First-principles data

Ca4MgSn3 (411) surface [I4/mcm, tetragonal] by r2SCAN -> electron work function 3.34 eV
Ga3Cl7 [Pna21, orthorhombic] by r2SCAN+rVV10 -> separation between the STH level and the top of the valence band 2.97 eV, stabilisation energy of the self-trapped hole relative to the delocalised hole 1.40 eV, hole hopping activation energy Ea 0.64 eV
Rb3B3O7 [P-1, triclinic] by HSE06 -> calculated energy gap 4.53 eV
Ir8Zn4GaSi3 [P4/mmm, tetragonal] by r2SCAN -> formation energy -0.47 eV atom⁻¹
AgCuGa2O4 [P-6m2, hexagonal] by HSE06 -> calculated energy gap 1.70 eV
Sn3O4F4 [C2/c] by an optimally tuned hybrid with spin-orbit coupling -> calculated energy gap 5.16 eV
Sb2TeS2 [R3m, rhombohedral] by DD-RSH-CAM with spin-orbit coupling -> calculated Eg^dir − Eg (DD-RSH-CAM) 0.07 eV
Y2O2(O2) [C2/m] by r2SCAN+rVV10 -> weighted surface energy of the Wulff shape 0.96 J/m^2, percentage of total facet area from the dominant form in the equilibrium morphology 45 %, Wulff shape flatness 1.55, particle elongation (Gibbs–Wulff construction) 1.09, Wadell sphericity of the Wulff polyhedron 0.81, energy of formation of a 5 nm nanocrystal -3.144 eV atom⁻¹
Ti8SnO [C2221, orthorhombic] by r2SCAN -> modulus of elasticity in shear 55 GPa, Young's modulus E 142 GPa
ilmenite-type LiAsO3 [R-3, rhombohedral] by r2SCAN+rVV10, averaged at 300 K -> ⟨mh*⟩ 4.73 m₀
Li3TaPd3S4 [P-43m, cubic] by r2SCAN -> magnetic moment 0.00 μB/atom
ScNiAl (11-21) surface [P-62m, hexagonal], spin polarization neglected by r2SCAN -> surface formation energy 1.61 J/m^2